DFT-PBEsol predicts that a (100)-cut slab of AlGaInAs3 (t_film ≈ 8 Å, surface ∥ parent {100}_tet, Sb replacing the outermost As) has an ionization potential of 4.35 eV.
SCAN gives TaMoN2 (space group P3m1) a mean density of states in a window of roughly ±0.4 eV centred on EF of 0.309 states/eV per atom.